Cl2YZr, point defect V_Cl^0 (next to 3 Y) in a sheet, 36-atom cell, from the pure elements by PET-OMAD-S (machine-learned potential) -> ΔEf 3.40 eV
Zn2SnSiO6 (R3), In substituting for Zn (3-fold site), 1 in 8 by r2SCAN -> unit-cell parameter a 5.109 Å, lattice parameter c 13.85 Å, mean dopant–neighbour distance over the 3 closest atoms 2.102 Å, atomic volume change ΔΩ/Ω0 2.982 %
rhombohedral CHfTi (R3m, rhombohedral), point defect P_C, under +0.5% of biaxial strain in the (0001) plane, 25% P by PBE -> electronic density of states near the Fermi level (within about 0.4 eV) 0.663 states/eV per atom
Hf6ZrMoN4 (Imm2) by LDA -> electronic density of states near the Fermi level (within about 0.4 eV) 0.486 states/eV per atom